| compound | system | functional | fraction of incident light absorbed by the unsupported film at 589 nm [%] | fraction of incident light absorbed by the unsupported film at 193 nm [%] |
|---|---|---|---|---|
| ordered MoSSe0.5Te0.5 | two-dimensional crystal, biaxially strained in plane by +2.4% | r2SCAN+rVV10 | 6.997 | 11.96 |